tetragonal ZnPbP2 (I-42d)
functional: PBEsol
cell volume per atom: 23.5 Å^3/atom